First-principles data

When Sr₃As₄ (Fdd2, no. 43) is calculated with DD-RSH-CAM with spin-orbit coupling, the theoretical band gap is 1.22 eV.

We ran DFT (r2SCAN) on Cu₂Te₃ (Pmma, no. 51) (wavelength: 633, thickness: 10) and found that its CIE 1976 colour parameter b* is 8, its chroma is 9, its fraction of incident solar radiation absorbed by a flat surface is 50 %, its visible light transmission (VLT) at 10 nm film thickness is 36 %, its width of the hyperbolic energy window is 0.00 eV and its polarised reflectance contrast ΔR at 633 nm is 12 points.

When Ag₂HgSnTe₄ (I4̄2m, no. 121) is calculated with Boltzmann equation in r2SCAN+rVV10 (remark: without scattering by electrons), the highest-to-lowest directional ratio of lattice thermal conductivity κl at 300 K obtained by solving the BTE with r2SCAN force constants is 1.01, the r2SCAN BTE phonon thermal conductivity κph in the direction of poorest heat conduction at 300 K is 0.70 W/mK and the isotropically averaged lattice contribution to the thermal conductivity at 300 K (vdW-corrected r2SCAN) is 0.707 W/mK.

When ordered Hg₀.₂₅Cd₀.₇₅S (P4̄3m, no. 215) is calculated with r2SCAN+rVV10, the ρ is 5.50 g/cm³, the ΔE vs. competing phases is 15 meV per atom and the cohesive energy (E_coh) is 2.75 eV atom⁻¹.

We ran DFT (r2SCAN) on FeCo₃B₄ (Pm, no. 6) and found that its width of the hyperbolic energy window is 0.00 eV, its chroma is 7, its L* is 79, its a* is 1, its CIE 1976 colour parameter b* is 7 and its smallest principal value of ħω_p is 1.64 eV.

When a (010) slab of Ag₂S₃ (Fdd2, no. 43) is calculated with r2SCAN+rVV10, the specific surface energy is 0.33 J m⁻².

We ran DFT (PBEsol) on NbPt2 (Immm) and found that its ρ is 17.20 g/cm³, its ΔE vs. competing phases is -44 meV per atom and its electronic density of states at the Fermi level N(EF) is 0.54 per eV per atom.

When Ba3InO (Pm-3m) is calculated with DFT (r2SCAN), the ρ is 5.42 g/cm³, the ΔE vs. competing phases is -18 meV per atom, the cohesive energy (E_coh) is 3.66 eV atom⁻¹ and the electronic density of states at the Fermi level N(EF) is 1.14 per eV per atom.

When a (101̄0) slab of Ta₅Si₃N (P6₃/mcm, no. 193) is calculated with DFT (r2SCAN), the specific surface energy is 2.48 J m⁻².

When Na2Te4O9 (P-1) is calculated with DFT (r2SCAN), the lattice thermal conductivity along the a axis at 300 K from the Boltzmann transport equation with r2SCAN is 1.71 W/mK, the r2SCAN lattice thermal conductivity κL in the b direction at 300 K from the phonon Boltzmann equation is 1.26 W/mK, the c-axis lattice thermal conductivity at 300 K from the Boltzmann transport equation with r2SCAN is 1.19 W/mK, the κ-weighted median phonon MFP (r2SCAN, BTE, 300 K) is 14.0 nm, the isotopically pure average lattice thermal conductivity at 300 K (r2SCAN, BTE) is 1.26 W/mK and the τ_4ph⁻¹/τ_tot⁻¹ for heat-carrying modes (r2SCAN-BTE, T = 300 K) is 15.5 %.

When Ba₁₀Bi₄O₃ (I4/mmm, no. 139) is calculated with Meep, on r2SCAN, the dense-line contrast of the mask is 95.1 % and the mask ΔBF between two pitches is 12.8 nm.

We ran hybrid DFT (HSE06) on La₂MgPtO₆ (P2₁/c, no. 14) and found that its theoretical smallest direct band-gap energy Eg,dir is 3.97 eV, its ρ is 7.94 g/cm³ and its ΔE vs. competing phases is -59 meV per atom.

When In3Se2 (R-3m) is calculated with r2SCAN+rVV10, the average volume per atom is 26.4 Å3/atom.

When LiNbO3-type FeScO₃ is calculated with r2SCAN+U, the maximum longitudinal piezoelectric coefficient d33 is 5.2 pC/N, the maximum longitudinal piezoelectric stress coefficient is 1.35 C/m², the largest transverse piezoelectric stress coefficient e31,f of a film clamped in plane is 0.24 C/m², the piezoelectric d coefficient for hydrostatic loading is 4.9 pC/N, the minimum principal piezoelectric strain coefficient for a field along the polar axis is -0.2 pC/N and the max. piezoelectric shear coefficient d_shear is 5.8 pC/N.

When Li4NH (I41/a) is calculated with hybrid DFT (HSE06), the formation energy from the elements is -0.40 eV atom⁻¹.

We ran phonons at Γ and the response to a field (r2SCAN) on Ba₃Ir(CN)₃ (P6₃/m, no. 176) and found that its static permittivity entered in the AMSET transport calculation is 13.4 and its effective PO phonon energy ħω_PO is 27 meV.

When LaMg2Bi2 (P-3m1) (wavelength: 633, thickness: 10) is calculated with DFT (PBEsol), the CIE 1976 colour parameter b* is 1, the chroma is 2, the fraction of incident solar radiation absorbed by a flat surface is 55 %, the visible light transmission (VLT) at 10 nm film thickness is 26 %, the width of the hyperbolic energy window is 0.30 eV and the polarised reflectance contrast ΔR at 633 nm is 5 points.

We ran DD-r2SCANH with spin-orbit coupling on ordered Mg₀.₅Cd₀.₅SiP₂ (I4̄, no. 82) and found that its theoretical band gap is 2.24 eV.

When V₃Cr₂B₆ (Cmmm, no. 65) is calculated with DFT (r2SCAN), the ρ is 5.81 g/cm³, the ΔE vs. competing phases is 12 meV per atom, the cohesive energy (E_coh) is 5.96 eV atom⁻¹ and the electronic density of states at the Fermi level N(EF) is 0.50 per eV per atom.

When the (112) surface of AgCdGaTe3 (Cm) is calculated with r2SCAN+rVV10, the specific surface energy is 0.39 J m⁻².

We ran DFT (r2SCAN) on AgGa₃As₂Se₂ (C2, no. 5) (temperature: 300) and found that its c-axis lattice thermal conductivity at 300 K from the Boltzmann transport equation with r2SCAN is 4.85 W/mK.

When Y₃CuGeSe₇ (P6₃, no. 173) is calculated with r2SCAN's bands fitted to HSE06's (with spin-orbit coupling), the electronic band gap used (HSE06 hybrid functional, spin-orbit effects included) is 1.96 eV.

When ZnAlPSe (R3m) is calculated with hybrid DFT (HSE06), the theoretical smallest direct band-gap energy Eg,dir is 3.16 eV.

When Cu2MnTi3Se8 (R-3m) is calculated with DFT (r2SCAN), the largest atom-resolved magnetic moment is 4.05 Bohr magnetons, the saturation magnetisation μ_0M_s is 0.20 T, the magnitude of the spin polarization at the Fermi level is 86 % and the energy of the lowest non-ferromagnetic order relative to the ferromagnetic state is 67 meV per magnetic atom.

We ran G0W0 from r2SCAN on YSiB (P-6m2) and found that its G0W0 electron lifetime at 2 eV is 14.5 fs, its electron IMFP at 2 eV (G0W0) is 10.3 nm, its electron IMFP at 5 eV (G0W0) is 1.6 nm, its G0W0 quasiparticle lifetime of holes 2 eV below the Fermi level is 15.1 fs and its inelastic scattering length of holes at 2 eV in the G0W0 approximation is 7.9 nm.

When CuMgInTe₃ (Cc, no. 9) (temperature: 300, grain: 20) is calculated with DFT (r2SCAN), the r2SCAN-BTE phonon thermal conductivity at 300 K, maximised over all directions is 5.81 W/mK, the isotopically pure average lattice thermal conductivity at 300 K (r2SCAN, BTE) is 5.52 W/mK, the τ_4ph⁻¹/τ_tot⁻¹ for heat-carrying modes (r2SCAN-BTE, T = 300 K) is 16.7 %, the κ-weighted median phonon MFP (r2SCAN, BTE, 300 K) is 123.0 nm, the lattice thermal conductivity along the a axis at 300 K from the Boltzmann transport equation with r2SCAN is 5.61 W/mK and the r2SCAN lattice thermal conductivity κL in the b direction at 300 K from the phonon Boltzmann equation is 4.90 W/mK.

When ordered ZnSe₀.₂₅S₀.₇₅ (R3m, no. 160) is calculated with Boltzmann equation in the hybrid HSE06, the ratio of coherences' conductivity κC to total lattice thermal conductivity at 300 K (Boltzmann equation, HSE06) is 2.00 %, the κL,max/κL,min at 300 K (HSE06, BTE) is 1.13, the lattice contribution to the thermal conductivity at 300 K, minimized over direction (Boltzmann equation, HSE06 hybrid functional) is 16.68 W/mK, the average frequency-normalised phonon broadening at 300 K at the HSE06 level is 1.7 % and the mean phonon thermal conductivity at 300 K from Boltzmann transport with the HSE06 hybrid functional is 18.13 W/mK.

We ran the RPA on formation and cohesion (on r2SCAN's orbitals) on ScGe2 (Cmcm) and found that its ΔEf^RPA is -0.53 eV atom⁻¹ and its RPA cohesive energy is 4.42 eV atom⁻¹.

When Cu₂HgSnTe₃Se (Cm, no. 8) is calculated with r2SCAN+rVV10, with independent particles, the imaginary refractive index k of the film at 365 nm is 1.73 and the film RI at 365 nm is 3.03.

We ran r2SCAN, without spin-orbit coupling, over all directions on La2GaN3 (C2/c) and found that its electron effective mass m* is 1.17 m_e.

When NiZnAl4 (I41/amd) is calculated with linear response in r2SCAN, the λep is 0.31.

We ran r2SCAN+DMFT at 600 K with J = 1.1 eV and a fixed double counting on Mn₃Co₄Ge (Im3̄m, no. 229) (j: 1.1, double counting: fixed, bands: r2scan, kelvin: 600, wavelength: 5000) and found that its Eg from paramagnetic DMFT optics is 0.0 eV, its DMFT-calculated reflectivity R at λ = 5000 nm is 81 %, its α(5000 nm) from DMFT is 23.5 per μm, its conductivity spectral weight from 0 to 0.5 eV in DMFT, normalised to its band-theory value is 34 %, its solar absorptivity of the planar metal surface from dynamical mean-field theory is 39.1 % and its DMFT luminous transmittance of a 10 nm thick metallic film is 17 %.